DFT results

RPA@r2SCAN gives W<sub>2</sub>V<sub>2</sub>B<sub>3</sub>C (Cm) (remark: doubtful: the cell and its end members may not have kept one structure) a mixing enthalpy with respect to Amm2 VWB<sub>2</sub> and Amm2 VWC<sub>2</sub> of 134.5 meV per atom.